DFT results

[a learned potential (on structures that it relaxed and DFT didn't)] TiSiO4 [Cmcm], ion: H, by: interstitial, directions: 1: Em (H_i, lowest-barrier path, MLIP) = 0.08 eV
[a learned potential (on structures that it relaxed and DFT didn't)] CaCeV₂O₈ [I-4m2], ion: H, by: interstitial, directions: 1: Em (H_i, lowest-barrier path, MLIP) = 0.53 eV